Simulation summary

noncentrosymmetric orthorhombic Pca2₁ polymorph of ZrO2, lattice-matched to the polar phase's (101) plane under +3% biaxial strain, in its own preferred orientation by energy by DFT-r2SCAN (remark: not checked against measurements) → shortest edge of the pseudocubic cell 5.100 Å, middle edge of the pseudocubic cell 5.224 Å, longest edge of the pseudocubic cell 5.316 Å
polar orthorhombic (Pca21) Hf0.5Zr0.5O2 with Mg on 6.25% of the cation sites and compensating vacancies on 3.12% of the O sites, epitaxially strained to the (001) plane of the polar phase at +2% biaxial strain, in its own lowest-energy orientation, single Hf15Zr15Mg2O62 SQS by DFT-PBEsol (remark: not checked against measurements) → shortest edge of the pseudocubic cell 4.980 Å, middle edge of the pseudocubic cell 5.141 Å, longest edge of the pseudocubic cell 5.318 Å
monoclinic (P21/c) Hf0.25Zr0.75O2 with Sc on 12.5% of the cation sites and compensating vacancies on 3.12% of the O sites, stress-free, one quasi-random Zr21Hf7Sc4O62 cell by DFT-r2SCAN (remark: not checked against measurements) → shortest edge of the pseudocubic cell 5.159 Å, middle edge of the pseudocubic cell 5.192 Å, longest edge of the pseudocubic cell 5.314 Å
tetragonal (P42/nmc) HfO2 with Mg on 6.25% of the cation sites and W on 6.25% of the cation sites, stress-free, one quasi-random Hf28Mg2W2O64 cell by r2SCAN+rVV10 (remark: not checked against measurements; the tetragonal cell is distorted, and is tetragonal only on average) → shortest edge of the pseudocubic cell 5.039 Å, middle edge of the pseudocubic cell 5.048 Å, longest edge of the pseudocubic cell 5.226 Å
Y/P-codoped HfO2 in the antipolar Pbca phase, 9.38 cation% Y and 9.38 cation% P, 0 GPa, Hf26Y3P3O64 quasirandom supercell, single configuration by DFT (LDA) (remark: not checked against measurements) → shortest edge of the pseudocubic cell 5.008 Å, middle edge of the pseudocubic cell 5.059 Å, longest edge of the pseudocubic cell 5.184 Å
Hf0.25Zr0.75O2 + 6.25 at.% Ca (cation basis), orthorhombic Pbca, antipolar, with 3.12% of O sites empty to balance the dopant charge, 0 GPa, Zr23Hf7Ca2O62 quasirandom supercell, single configuration by DFT-r2SCAN (remark: not checked against measurements) → shortest edge of the pseudocubic cell 5.038 Å, middle edge of the pseudocubic cell 5.129 Å, longest edge of the pseudocubic cell 5.276 Å
tetragonal Hf0.5Zr0.5O2:Ba,Nb (P42/nmc, 6.25% Ba and 12.5% Nb relative to all cations), 0 GPa, Hf13Zr13Nb4Ba2O64 quasirandom supercell, single configuration by DFT-PBEsol (remark: not checked against measurements; the tetragonal cell is distorted, and is tetragonal only on average) → shortest edge of the pseudocubic cell 5.117 Å, middle edge of the pseudocubic cell 5.118 Å, longest edge of the pseudocubic cell 5.296 Å
(Sr, Ta) co-doped monoclinic Hf0.5Zr0.5O2 (P21/c) with 6.25% Sr and 12.5% Ta on the cation sites, 0 GPa, Hf13Zr13Ta4Sr2O64 quasirandom supercell, single configuration by DFT (LDA) (remark: not checked against measurements) → shortest edge of the pseudocubic cell 5.084 Å, middle edge of the pseudocubic cell 5.172 Å, longest edge of the pseudocubic cell 5.227 Å
antipolar orthorhombic (Pbca) HfO2 with Pr on 6.25% of the cation sites and compensating vacancies on 1.56% of the O sites, stress-free, one quasi-random Hf30Pr2O63 cell by DFT-r2SCAN (remark: not checked against measurements) → shortest edge of the pseudocubic cell 5.052 Å, middle edge of the pseudocubic cell 5.103 Å, longest edge of the pseudocubic cell 5.256 Å
tetragonal HfO2:Ba,Ta (P42/nmc, 6.25% Ba and 12.5% Ta relative to all cations), 0 GPa, Hf26Ta4Ba2O64 quasirandom supercell, single configuration by DFT-HSE06 (remark: not checked against measurements; the tetragonal cell is distorted, and is tetragonal only on average) → shortest edge of the pseudocubic cell 5.119 Å, middle edge of the pseudocubic cell 5.150 Å, longest edge of the pseudocubic cell 5.227 Å
Y/Mo-codoped HfO2 in the antipolar Pbca phase, 6.25 cation% Y and 3.12 cation% Mo, 0 GPa, Hf29Y2MoO64 quasirandom supercell, single configuration by r2SCAN+rVV10 (remark: not checked against measurements) → shortest edge of the pseudocubic cell 5.006 Å, middle edge of the pseudocubic cell 5.062 Å, longest edge of the pseudocubic cell 5.229 Å
P42/nmc tetragonal Hf0.25Zr0.75O2, Gd on 6.25% of cation sites, compensating O vacancies on 1.56% of O sites, 0 GPa, Zr23Hf7Gd2O63 quasirandom supercell, single configuration by DFT-PBEsol (remark: not checked against measurements) → shortest edge of the pseudocubic cell 5.089 Å, middle edge of the pseudocubic cell 5.098 Å, longest edge of the pseudocubic cell 5.163 Å
(Y, V) co-doped monoclinic HfO2 (P21/c) with 3.12% Y and 3.12% V on the cation sites, 0 GPa, Hf30YVO64 quasirandom supercell, single configuration by r2SCAN+rVV10 (remark: not checked against measurements) → shortest edge of the pseudocubic cell 5.089 Å, middle edge of the pseudocubic cell 5.182 Å, longest edge of the pseudocubic cell 5.260 Å
polar orthorhombic (Pca21) ZrO2 with Lu on 6.25% of the cation sites and compensating vacancies on 1.56% of the O sites, epitaxially strained to the (111) plane of the polar phase at 0% biaxial strain, in its own lowest-energy orientation, single Zr30Lu2O63 SQS by DFT-PBEsol (remark: not checked against measurements) → shortest edge of the pseudocubic cell 5.060 Å, middle edge of the pseudocubic cell 5.101 Å, longest edge of the pseudocubic cell 5.256 Å
monoclinic (P21/c) ZrO2 with Si on 3.12% of the cation sites and Ti on 3.12% of the cation sites, stress-free, one quasi-random Zr30SiTiO64 cell by DFT-HSE06 (remark: not checked against measurements) → shortest edge of the pseudocubic cell 5.154 Å, middle edge of the pseudocubic cell 5.156 Å, longest edge of the pseudocubic cell 5.342 Å
Y/V-codoped ZrO2 in the antipolar Pbca phase, 9.38 cation% Y and 9.38 cation% V, 0 GPa, Zr26Y3V3O64 quasirandom supercell, single configuration by DFT-PBEsol (remark: not checked against measurements) → shortest edge of the pseudocubic cell 5.011 Å, middle edge of the pseudocubic cell 5.072 Å, longest edge of the pseudocubic cell 5.238 Å
tetragonal ZrO2:Sc,Mo (P42/nmc, 12.5% Sc and 6.25% Mo relative to all cations), 0 GPa, Zr26Sc4Mo2O64 quasirandom supercell, single configuration by DFT-PBEsol (remark: not checked against measurements) → shortest edge of the pseudocubic cell 5.060 Å, middle edge of the pseudocubic cell 5.079 Å, longest edge of the pseudocubic cell 5.161 Å
antipolar orthorhombic (Pbca) HfO2 with Ca on 3.12% of cation sites, compensating vacancies on 1.56% and uncompensated vacancies on 3.12% of O sites, 0 GPa, Hf31CaO61 quasirandom supercell, single configuration by DFT (LDA) (remark: not checked against measurements) → shortest edge of the pseudocubic cell 4.947 Å, middle edge of the pseudocubic cell 5.001 Å, longest edge of the pseudocubic cell 5.177 Å
antipolar o-Hf0.5Zr0.5O2 (Pbca) with Ce substituted at 12.5% of the cation sites, epitaxially strained to the (111) plane of the polar phase at +2% biaxial strain, in its own lowest-energy orientation, single Hf14Zr14Ce4O64 SQS by r2SCAN+rVV10 (remark: not checked against measurements) → shortest edge of the pseudocubic cell 5.128 Å, middle edge of the pseudocubic cell 5.160 Å, longest edge of the pseudocubic cell 5.319 Å
antipolar orthorhombic (Pbca) ZrO2 with uncompensated vacancies on 1.56% of the O sites, clamped to the polar phase's (111) plane at 0% biaxial strain, in its own lowest orientation, Zr32O63 cell by DFT-PBEsol (remark: not checked against measurements) → shortest edge of the pseudocubic cell 5.033 Å, middle edge of the pseudocubic cell 5.062 Å, longest edge of the pseudocubic cell 5.251 Å
tetragonal HfO2:La,V (P42/nmc, 6.25% La and 6.25% V relative to all cations), 0 GPa, Hf28La2V2O64 quasirandom supercell, single configuration by DFT-PBEsol (remark: not checked against measurements; the tetragonal cell is distorted, and is tetragonal only on average) → shortest edge of the pseudocubic cell 5.080 Å, middle edge of the pseudocubic cell 5.110 Å, longest edge of the pseudocubic cell 5.187 Å
antipolar orthorhombic (Pbca) HfO2 with Eu on 12.5% of the cation sites and compensating vacancies on 3.12% of the O sites, stress-free, one quasi-random Hf28Eu4O62 cell by r2SCAN+rVV10 (remark: not checked against measurements) → shortest edge of the pseudocubic cell 5.053 Å, middle edge of the pseudocubic cell 5.121 Å, longest edge of the pseudocubic cell 5.258 Å
(Ba, W) co-doped monoclinic ZrO2 (P21/c) with 3.12% Ba and 3.12% W on the cation sites, 0 GPa, Zr30BaWO64 quasirandom supercell, single configuration by DFT (LDA) (remark: not checked against measurements) → shortest edge of the pseudocubic cell 5.097 Å, middle edge of the pseudocubic cell 5.204 Å, longest edge of the pseudocubic cell 5.219 Å
polar orthorhombic (Pca21) Hf0.5Zr0.5O2 with Zn on 3.12% of the cation sites and compensating vacancies on 1.56% of the O sites, clamped to the polar phase's (001) plane at +2% biaxial strain, in its own lowest orientation, one quasi-random Zr16Hf15ZnO63 cell by DFT (LDA) (remark: not checked against measurements) → shortest edge of the pseudocubic cell 4.932 Å, middle edge of the pseudocubic cell 5.095 Å, longest edge of the pseudocubic cell 5.294 Å